DFT results

Q: What does rigid-ion Morse (force field) give for CoCaCr₄O₈ (space group #216) (remark: not the ground state)?
A: The polycrystalline shear modulus in the Voigt-Reuss-Hill approximation is 45.65 GPa, the VRH Young's modulus is 125.8 GPa, the single-crystal elastic constant C11 is 209.6 GPa, the single-crystal elastic constant C12 is 151.7 GPa, the single-crystal elastic constant C44 is 61.96 GPa and the Poisson's ratio ν_H in the Hill approximation is 0.377.